We ran AM05 on Mg2SrN2 (P-3m1) ((0001) in-plane biaxial strain of +1%) and found that its E(ε) − E(0) is 1.757 meV/atom and its avg. in-plane stress (+ = tension) is 2.063 GPa.

When Sn4SiGe3 (Pmm2) (+2.25% shear deformation between [001] and [100]) is calculated with HSE06, the E(ε) − E(0) is 1.910 meV/atom and the shear stress is 0.957 GPa.